First-principles data

RPBE run on ordered Ga0.5Al0.5P (P3m1), P3m1 order with 25% unlike pairs finished: configurational energy relative to the ordered P3m1 structure containing 38% unlike pairs = -0.343 meV per atom